Calculated properties

Formula & Space group & Theory & Formation energy [eV/atom] \\
\hline
Co2PaO6 & P-31m & r²SCAN+U & -2.11 \\
CrFe$_{2}$PtN & No. 123 & r²SCAN & -0.32 \\
KPt5 & P6/mmm & r²SCAN & -0.13 \\
Sr$_{2}$Pt$_{3}$Au$_{4}$ & No. 69 & r²SCAN & -0.64 \\
La$_{2}$AuZn$_{3}$Ge$_{4}$ & No. 115 & r²SCAN & -0.56 \\
CsSbTeO$_{6}$ & No. 149 & r²SCAN & -1.49 \\
KSF$_{5}$ & No. 62 & r²SCAN & -2.13 \\
ZrPd$_{5}$Al & No. 123 & r²SCAN & -0.80 \\
Ba$_{2}$TmPaS$_{6}$ & No. 14 & r²SCAN+rVV10 & -2.32 \\
Rb4Ce3TbS8 & R-3m & r²SCAN+rVV10 & -2.14 \\
CaLaZn & I4mm & r²SCAN & -0.19 \\
BiScO3 & P21/c & r²SCAN & -2.51 \\
Mg$_{10}$PtBi$_{4}$ & No. 87 & r²SCAN+rVV10 & -0.37 \\
RbBiCl$_{4}$ & No. 15 & r²SCAN+rVV10 & -1.59 \\
La$_{2}$Zn$_{7}$Sn & No. 115 & r²SCAN & -0.42 \\
Zr$_{2}$CoZn & No. 123 & r²SCAN & -0.30 \\